## alpha-quartz germania (P3$_1$21)
B3LYP results
calculated band gap: 5.60 eV
measured: band gap = 6.6 eV (hexagonal, quartz type)

## trigonal CrMnTe$_2$ (P-3m1)
HSEsol results
calculated band gap: 0.00 eV

## hexagonal gallium(III) nitride (GaN) (P6$_3$/mmc)
HSE06@PBE results
calculated band gap: 2.44 eV
measured: GaN (2H, P63mc): band gap = 3.39 eV (300 K)

## ordered Hf$_{0.5}$Zr$_{0.5}$Se$_2$, two-dimensional crystal, -1.2% in-plane uniaxial strain perpendicular to the shortest lattice vector
PBEsol results
calculated band gap: 0.21 eV